Calculated properties

Crystal	Symmetry	Case	Functional	Remark	Result
baddeleyite-type HfO2	-	point defect Os_{Hf}, charge +2, spin 1, about C1 symmetry, nucleus: O with 1 Os at 2.02 Å and 3 Hf at 2.23 to 2.35 Å, 2.02 Å from the atom with the most spin	DD-PBE0 on HSE06 geometries	-	isotropic part of the ¹⁷O hyperfine tensor -4.05 MHz; A_dip(¹⁷O) (A∥ = A_iso + 2A_dip) -4.75 MHz; electric quadrupole interaction constant eQV_zz/h of O-17 -5.66 MHz; spin-up minus spin-down electron count in the atom's Voronoi cell 0.087 electrons
β-Ga2O3	#12	(Fe_{Ga} + In_{Ga}) complex, charge +1, spin 2, on the Ga site with 6 O at a mean 2.00 Å and the Ga site with 6 O at a mean 2.00 Å, about C1 symmetry, nucleus: O with 2 Ga at 1.84 Å and 1 Fe at 1.97 Å, 1.97 Å from the atom with the most spin	PBEsol on HSE06 geometries	the ground state is unsure	isotropic part of the ¹⁷O hyperfine tensor -25.1 MHz; A_dip(¹⁷O) (A∥ = A_iso + 2A_dip) -2.11 MHz; electric quadrupole interaction constant eQV_zz/h of O-17 5.36 MHz; spin-up minus spin-down electron count in the atom's Voronoi cell 0.179 electrons
monoclinic ZrO2	-	(Cl_{O} + Nb_{Zr}) complex, charge +1, spin 1/2, on the O site with 3 Zr at a mean 2.09 Å, about C1 symmetry, nucleus: O with 1 Nb at 2.12 Å and 3 Zr at 2.18 to 2.43 Å, 2.12 Å from the atom with the most spin	PBEsol on HSE06 geometries	-	isotropic part of the ¹⁷O hyperfine tensor 1.18 MHz; A_dip(¹⁷O) (A∥ = A_iso + 2A_dip) -2.71 MHz; electric quadrupole interaction constant eQV_zz/h of O-17 1.81 MHz; spin-up minus spin-down electron count in the atom's Voronoi cell 0.020 electrons
cubic Y2O3	Ia-3	interstitial H next to interstitial O, charge 0, spin 1/2, about C1 symmetry, nucleus: O with 1 O at 2.23 Å and 4 Y at 2.25 to 2.47 Å, part of the defect and with the most spin	hybrid DFT (HSE06)	this charge is never the stable one	isotropic part of the ¹⁷O hyperfine tensor -53.0 MHz; A_dip(¹⁷O) (A∥ = A_iso + 2A_dip) -95.8 MHz; electric quadrupole interaction constant eQV_zz/h of O-17 -11.5 MHz; electric field gradient asymmetry parameter 0.09; spin-up minus spin-down electron count in the atom's Voronoi cell 0.613 electrons; local s-channel spin population (PAW-sphere projection) 0.011 electrons
rutile TiO2	P42/mnm	Pd on Ti's site, charge -2, spin 1, about D2h symmetry, nucleus: O with 2 Ti at 1.86 Å and 1 Pd at 2.16 Å, 2.16 Å from the atom with the most spin, mean of 4 alike	DD-PBE0 on HSE06 geometries	-	isotropic part of the ¹⁷O hyperfine tensor -27.9 MHz; A_dip(¹⁷O) (A∥ = A_iso + 2A_dip) -7.01 MHz; electric quadrupole interaction constant eQV_zz/h of O-17 -2.69 MHz; spin-up minus spin-down electron count in the atom's Voronoi cell 0.086 electrons
alpha-Al2O3	R-3c	Ir on Al's site, charge +3, spin 3/2, about C3 symmetry, nucleus: O with 4 Al at 1.84 to 2.03 Å, 3.49 Å from the atom with the most spin, mean of 3 alike	hybrid DFT (HSE06)	-	isotropic part of the ¹⁷O hyperfine tensor -1.39 MHz; A_dip(¹⁷O) (A∥ = A_iso + 2A_dip) -1.43 MHz; electric quadrupole interaction constant eQV_zz/h of O-17 2.07 MHz; electric field gradient asymmetry parameter 0.60; spin-up minus spin-down electron count in the atom's Voronoi cell 0.020 electrons; local s-channel spin population (PAW-sphere projection) 0.001 electrons
rutile GeO2	-	(As_{Ge} + F_{O}) complex, charge +1, spin 1/2, about Cs symmetry, nucleus: O with 2 Ge at 1.86 to 1.93 Å and 1 As at 1.90 Å, 1.9 Å from the atom with the most spin	PBEsol on HSE06 geometries	this charge is never the stable one	isotropic part of the ¹⁷O hyperfine tensor -81.7 MHz; A_dip(¹⁷O) (A∥ = A_iso + 2A_dip) -16.8 MHz; electric quadrupole interaction constant eQV_zz/h of O-17 8.23 MHz; spin-up minus spin-down electron count in the atom's Voronoi cell 0.106 electrons
HfSiO4	I41/amd	F on O's site next to Y on Hf's site, charge -1, spin 1/2, about Cs symmetry, nucleus: O with 1 Si at 1.64 Å and 2 Hf at 2.08 to 2.28 Å, 1.64 Å from the atom with the most spin, mean of 2 alike	PBEsol on HSE06 geometries	this charge is never the stable one	isotropic part of the ¹⁷O hyperfine tensor -55.1 MHz; A_dip(¹⁷O) (A∥ = A_iso + 2A_dip) -7.70 MHz; electric quadrupole interaction constant eQV_zz/h of O-17 2.82 MHz; spin-up minus spin-down electron count in the atom's Voronoi cell 0.059 electrons
α-quartz SiO2	#154	(Ga_{Si} + Li_{i}) complex, charge +1, spin 1/2, about C1 symmetry, nucleus: O with 1 Si at 1.70 Å and 1 Ga at 1.93 Å, with the most spin	PBEsol on HSE06 geometries	HSE06, which gave the structure, may spread the hole too far	isotropic part of the ¹⁷O hyperfine tensor -18.8 MHz; A_dip(¹⁷O) (A∥ = A_iso + 2A_dip) -75.7 MHz; electric quadrupole interaction constant eQV_zz/h of O-17 -6.02 MHz; spin-up minus spin-down electron count in the atom's Voronoi cell 0.511 electrons
HfZrO4	#7	point defect Mn_{Hf}, polar orthorhombic phase, Hf and Zr in alternate (001) planes, charge +1, spin 2, about C1 symmetry, nucleus: O with 1 Mn at 1.87 Å and 2 Zr at 2.07 to 2.22 Å, 1.87 Å from the atom with the most spin	hybrid DFT (HSE06)	a state with opposed spins is lower; the ground state is unsure	isotropic part of the ¹⁷O hyperfine tensor -0.78 MHz; A_dip(¹⁷O) (A∥ = A_iso + 2A_dip) 3.28 MHz; electric quadrupole interaction constant eQV_zz/h of O-17 -4.94 MHz; electric field gradient asymmetry parameter 0.53; spin-up minus spin-down electron count in the atom's Voronoi cell 0.005 electrons; p contribution to the site's PAW-sphere spin magnetisation -0.008 electrons
MgO	#225	(Li_{Mg} + H_{i}) complex, charge -1, spin 1/2, about C3v symmetry, nucleus: O with 1 H at 1.90 Å and 5 Mg at 1.98 to 2.14 Å, 1.9 Å from the atom with the most spin, mean of 3 alike	PBEsol on HSE06 geometries	this charge is never the stable one	isotropic part of the ¹⁷O hyperfine tensor -104 MHz; A_dip(¹⁷O) (A∥ = A_iso + 2A_dip) -20.9 MHz; electric quadrupole interaction constant eQV_zz/h of O-17 0.58 MHz; spin-up minus spin-down electron count in the atom's Voronoi cell 0.131 electrons
zircon (ZrSiO4)	-	point defect Y_{Zr}, charge 0, spin 1/2, about C1 symmetry, nucleus: O with 1 Si at 1.60 Å, 1 Zr at 2.16 Å and 1 Y at 2.37 Å, 2.46 Å from the atom with the most spin	DD-PBE0 on HSE06 geometries	the defect's images may have set the spin's place	isotropic part of the ¹⁷O hyperfine tensor -3.73 MHz; A_dip(¹⁷O) (A∥ = A_iso + 2A_dip) -12.7 MHz; electric quadrupole interaction constant eQV_zz/h of O-17 3.55 MHz; spin-up minus spin-down electron count in the atom's Voronoi cell 0.070 electrons
rutile SnO2	P42/mnm	Cd on Sn's site, charge -1, spin 1/2, about C2h symmetry, nucleus: O with 2 Sn at 2.04 Å and 1 Cd at 2.15 Å, with the most spin, mean of 2 alike	hybrid DFT (HSE06)	-	isotropic part of the ¹⁷O hyperfine tensor -45.5 MHz; A_dip(¹⁷O) (A∥ = A_iso + 2A_dip) -42.6 MHz; electric quadrupole interaction constant eQV_zz/h of O-17 8.43 MHz; electric field gradient asymmetry parameter 0.37; spin-up minus spin-down electron count in the atom's Voronoi cell 0.263 electrons; local s-channel spin population (PAW-sphere projection) 0.007 electrons
antiferrodistortive SrTiO3	-	vanadium-on-titanium substitution, charge -1, spin 1, about C1 symmetry, nucleus: O with 1 Ti at 1.88 Å, 1 V at 1.99 Å and 3 Sr at 2.66 to 2.76 Å, 1.99 Å from the atom with the most spin, mean of 2 alike	DD-PBE0 on HSE06 geometries	some of the distortion may be the host's own	isotropic part of the ¹⁷O hyperfine tensor 3.31 MHz; A_dip(¹⁷O) (A∥ = A_iso + 2A_dip) -0.89 MHz; electric quadrupole interaction constant eQV_zz/h of O-17 -1.09 MHz; spin-up minus spin-down electron count in the atom's Voronoi cell 0.007 electrons